Computed values

crystal & space group & functional & result & measured \\
\hline
MgNa$_{3}$Pu$_{2}$S$_{6}$ & C2/m & r2SCAN & magnetization 0.39 T & - \\
BO$_{9}$P$_{2}$PbZn & P-1 & r2SCAN & magnetization 0.069 T & - \\
AuBiC$_{2}$Sc$_{4}$ & P-6m2 & r2SCAN & magnetization 0.059 T; spin polarization at the Fermi level 8 % & - \\
AgMnO$_{7}$V$_{2}$ & C2 & r2SCAN+U & magnetization 0.33 T & - \\
Ce$_{3}$K$_{3}$PuSe$_{8}$ & R-3m & r2SCAN+rVV10 & magnetization 0.17 T; spin polarization at the Fermi level 100 % & - \\
monoclinic potassium lithium cerium chloride K$_2$LiCeCl$_6$ & P2$_1$/c, no. 14 & r2SCAN+U & magnetization 0.042 T & - \\
Br$_{6}$LiPdRb$_{2}$ & R-3m & r2SCAN+rVV10 & magnetization 0.041 T; spin polarization at the Fermi level 99 % & - \\
La7AsCl12 & R-3 & r2SCAN+rVV10 & magnetization 0.004 T; spin polarization at the Fermi level 7 % & - \\
Co$_{5}$Fe & P-3m1 & r2SCAN & magnetization 2.17 T; spin polarization at the Fermi level -65 % & - \\
Na2PuO3 & C2/c & r2SCAN & magnetization 0.56 T & - \\
Au$_{3}$MnPd$_{12}$ & P4/mmm & r2SCAN & magnetization 0.34 T; spin polarization at the Fermi level -41 % & - \\
Fe$_{3}$Mn & I4/mmm & r2SCAN & magnetization 2.71 T; spin polarization at the Fermi level -62 % & - \\
AmMnSe$_{3}$ & Cmcm & r2SCAN & magnetization 1.04 T; spin polarization at the Fermi level 100 % & - \\
Br$_{8}$PaPbTl$_{2}$ & P2/m & r2SCAN+rVV10 & magnetization 0.025 T & - \\
BaSr$_{2}$ & Cmcm & r2SCAN & magnetization 0.006 T; spin polarization at the Fermi level -3 % & - \\
MgO$_{8}$V$_{4}$ & Cm & r2SCAN+U & magnetization 0.47 T & - \\
Fe$_{6}$GaSi & P4/mmm & r2SCAN & magnetization 1.80 T; spin polarization at the Fermi level 31 % & - \\
CoPSr & P4/nmm & r2SCAN+rVV10 & magnetization 0.096 T; spin polarization at the Fermi level 35 % & - \\
MnPdSc$_{2}$ & P4/mmm & r2SCAN & magnetization 0.52 T; spin polarization at the Fermi level -20 % & - \\
IrNi$_{3}$ & P6$_{3}$/mmc & r2SCAN & magnetization 0.88 T; spin polarization at the Fermi level -76 % & - \\
FePt$_{2}$V & Pmmn & r2SCAN & magnetization 0.33 T; spin polarization at the Fermi level -3 % & - \\
Co3B & Cmcm & r2SCAN & magnetization 1.36 T; spin polarization at the Fermi level -60 % & Co3B (Fe3C type, Pnma): saturation moment per atom 0.833 μB \\
Co$_{8}$Hf$_{3}$Mn & R3m & r2SCAN & magnetization 0.98 T; spin polarization at the Fermi level -50 % & - \\
Br$_{8}$LiNpSn$_{2}$ & P2/m & r2SCAN+rVV10 & magnetization 0.12 T & - \\
AgMnTe3 & R-3 & r2SCAN+rVV10 & magnetization 0.23 T; spin polarization at the Fermi level 9 % & - \\
B$_{2}$Mn$_{5}$Mo$_{2}$W & P4/mbm & r2SCAN & magnetization 0.075 T; spin polarization at the Fermi level 5 % & - \\
Cs$_{2}$EuF$_{5}$ & C2/m & r2SCAN & magnetization 0.40 T & - \\
AlF$_{6}$NaPd & P-31c & r2SCAN & magnetization 0.21 T & - \\
CaCuPu2O8 & Cmmm & r2SCAN & magnetization 0.22 T & - \\
Cu$_{3}$F$_{12}$Rb$_{4}$Tl & Im-3m & r2SCAN+U & magnetization 0.077 T & - \\
Fe$_{2}$MnNNi & P4/mmm & r2SCAN & magnetization 2.04 T; spin polarization at the Fermi level -64 % & - \\
MgRuPtSn & Pmmm & r2SCAN & magnetization 0.018 T; spin polarization at the Fermi level 10 % & - \\